Computed values

[MACE-MPA-0 (machine-learned potential)] tetragonal MnFe3 intermetallic (P4/mmm): cell volume per atom = 11.5 Å^3/atom
[PET-MAD-S 1.6 (machine-learned potential)] tetragonal Cu2AlGaTe4 (copper aluminum gallium telluride) (I-4), periodic 1/1 multilayer: cell volume per atom = 27.4 Å^3/atom
[PET-OMat-S (machine-learned potential)] MgCdTe2 (P-6m2), 2 + 2 superlattice: cell volume per atom = 28.0 Å^3/atom
[r²SCAN] RbTlK2Cd2O4 (P4mm), 2 + 2 superlattice: cell volume per atom = 22.3 Å^3/atom
[SevenNet-l3i5 (machine-learned potential)] SmAgPb (P63mc): cell volume per atom = 26.2 Å^3/atom
[WC] trigonal Zn2CrWN4 (zinc chromium tungsten nitride) (P3m1), periodic 1/1 multilayer: cell volume per atom = 9.9 Å^3/atom
[GGA-PBEsol] Mg2TaPd3 (P4/mmm): cell volume per atom = 15.6 Å^3/atom
[r²SCAN] InGaV2O8 (P2), 1 + 1 superlattice: cell volume per atom = 10.4 Å^3/atom